Calculations on rhombohedral CsRb2Ag3Sb2 (cesium rubidium silver antimonide) (space group R3m) with r2SCAN yield a formation energy from the elements of -0.41 eV/atom.

Calculations on orthorhombic Tl2PdS2 (thallium palladium sulfide) (space group Pbam) with HSE06 yield a calculated energy band gap of 0.63 eV.

Calculations on rhombohedral LaCrF6 (lanthanum chromium fluoride) (space group R-3) with r2SCAN+U yield an atomic volume of 11.8 Å^3/atom.

Calculations on Mn2SnS4 (space group Cmmm) with r2SCAN yield a calculated energy band gap of 0.62 eV.

With r2SCAN, we obtain for orthorhombic LiSi2N3 (space group Cmc2_1) an electron band mass of 0.78 m_e.

With optB86b-vdW, we obtain for rhombohedral Bi2HgPo4 (space group R-3m) a net magnetization of 0.00 μ_B/atom.

With r2SCAN, we obtain for Sc2BiAs (space group R-3m) a net magnetization of 0.00 μ_B/atom.

Calculations on rhombohedral intermetallic In4Sn (space group R-3m) with r2SCAN+rVV10 yield an atomic volume of 26.0 Å^3/atom.

Calculations on monoclinic Li4FeSb2 (lithium iron antimonide) (space group Cm) with r2SCAN yield a m*_DOS,e of 4.91 m_e, a smallest principal value of the conduction-band effective mass tensor of 1.62 m_e, an effective electron mass m_n* in the direction of largest mass of 9.78 m_e, a splitting between the lowest and next conduction bands at the conduction band minimum of 0.37 eV, a hole DOS mass of 0.65 m_e and a hole effective mass in the lightest direction of 0.35 m_e.

Calculations on tetragonal KInTe2 (potassium indium telluride) (space group I4/mcm) with r2SCAN+rVV10 yield a calculated density of 5.01 g/cc, a decomposition energy (negative if stable) of -98 meV per atom and a cohesive energy of 3.03 eV/atom.

With r2SCAN, we obtain for cubic KPaO3 (potassium protactinium oxide) (space group Pm-3m) a net magnetization of 0.00 μ_B/atom.

With r2SCAN, we obtain for KNaBe2F6 (space group P1) an electronic part of the relative permittivity (ε_el) of 1.76.

With r2SCAN, we obtain for tetragonal SrCuGe3 (strontium copper germanide) (space group I4mm) a calculated density of 6.15 g/cc, a decomposition energy (negative if stable) of 42 meV per atom, a cohesive energy of 3.80 eV/atom and an electronic DOS g(E_F) of 0.20 per eV per atom.

Calculations on tetragonal Li2CoAs (lithium cobalt arsenide) (space group P4/nmm) with r2SCAN yield a calculated density of 4.92 g/cc, a cohesive energy of 3.06 eV/atom and an electronic DOS g(E_F) of 0.425 per eV per atom.

With r2SCAN, we obtain for Li2IrPd (space group Pmm2) a net magnetization of 0.00 μ_B/atom.

Calculations on orthorhombic Ca2CuO3 (calcium copper oxide) (space group Immm) with rev-vdW-DF2 yield a net magnetization of 0.00 μ_B/atom.

With r2SCAN, we obtain for tetragonal Li21Nb3Ga2Te4 (lithium niobium gallium telluride) (space group P4/nmm) (treated as non-magnetic) a formation energy from the elements of -0.50 eV/atom.

Calculations on cubic HgIr2S4 (mercury iridium sulfide) (space group Fd-3m) with HSE06 yield a calculated min. direct gap of 2.00 eV and a calculated band gap including spin-orbit coupling of 1.79 eV.

Calculations on alpha-ZrNCl (space group Pmmn) with r2SCAN yield a m*_DOS,e of 1.57 m_e, a smallest principal value of the conduction-band effective mass tensor of 0.36 m_e, a splitting between the lowest and next conduction bands at the conduction band minimum of 1.23 eV, a hole DOS mass of 1.54 m_e, a hole effective mass in the lightest direction of 0.38 m_e and a splitting between the top two valence bands at the VBM of 0.99 eV.

Calculations on CaMnHgP2 (space group P21/m) with r2SCAN+rVV10 yield a calculated energy band gap of 0.41 eV.

With r2SCAN+rVV10, we obtain for tetragonal ScSbTe (space group P4/nmm) an atomic volume of 25.2 Å^3/atom.

Calculations on rhombohedral Mg2Ni3Ge (magnesium nickel germanide) (space group R-3m) with r2SCAN, from the optical spectrum yield an intraband plasma energy ħω_p of 4.01 eV.

Calculations on Ba3WO5Cl2 (space group Amm2) with G0W0 from r2SCAN yield a smallest vertical quasi-particle gap at the G₀W₀ level with an r²SCAN reference of 5.72 eV and an offset of the smallest direct gap above the band gap in G0W0 starting from r2SCAN of 0.00 eV.

Calculations on orthorhombic Na3Al2As3 (sodium aluminum arsenide) (space group Pmmn) with r2SCAN yield a formation energy from the elements of -0.63 eV/atom.